First-principles data

r²SCAN+U predicts that Ca3Fe2Zr2SiO12 (I41/acd) has a bulk modulus B of 128 GPa.

r²SCAN gives CaMg6Zn2 (P4/mmm) a bulk modulus B of 41 GPa.

r²SCAN+rVV10 predicts that TiMgN2 (#166) has a bulk modulus B of 221 GPa.

r²SCAN+rVV10 predicts that AlZnPS (#31) has a bulk modulus B of 84 GPa.

r²SCAN gives double perovskite ReMnCa2O6 a bulk modulus B of 130 GPa.

r²SCAN predicts that LaCuGa2 (Cmcm) has a bulk modulus B of 83 GPa.

r²SCAN gives CuAg4F5 (#87) a bulk modulus B of 82 GPa.

r²SCAN+rVV10 gives CuMg2GaSe4 (I-42m) a bulk modulus B of 60 GPa.

r²SCAN+rVV10 gives CdLi2SiSe4 (#82) a bulk modulus B of 38 GPa.

r²SCAN gives AlTlSc4 (#187) a bulk modulus B of 73 GPa.

r²SCAN gives Zn2CdS3 (#9) a bulk modulus B of 72 GPa.

r²SCAN gives IrMgO4 (#13) a bulk modulus B of 152 GPa.

r²SCAN+rVV10 predicts that PdPb15K8Cs8Cl48 (#1) has a bulk modulus B of 24 GPa.

r²SCAN predicts that Hf4ZrC4 (I4/m) has a bulk modulus B of 201 GPa.

r²SCAN predicts that Ni2KSi (#59) has a bulk modulus B of 43 GPa.

r²SCAN gives Mo2W (#69) a bulk modulus B of 288 GPa.